First-principles data

Task: estimate the SOGGA result for the (100) surface of Rh3Ga intermetallic (Pmmn) (8.7 Å film) (remark: doubtful: it includes the strain energy of another functional's geometry).
Answer: specific surface energy 2.04 J m-2

Task: estimate the HSE result for the (100) surface of Al2BP2As (I-4m2) (9.1 Å film).
Answer: valence band maximum below the vacuum level 5.38 eV

Task: estimate the GGA-PBEsol result for Au substituting for Pd in CaMgPd2Si2 (P-3m1) (1 in 18).
Answer: density of electronic states g(E) within roughly 0.4 eV on either side of the Fermi level 0.417 states/eV per atom

Q: What does r²SCAN+rVV10 give for Ba-site La (La_Ba) (10-fold site) in barium vanadium oxide Ba2V3O9 (P21) (1 in 4)?
A: The total spin magnetic moment of the cell is 3 μB and the maximum local spin moment is 1.250 μB.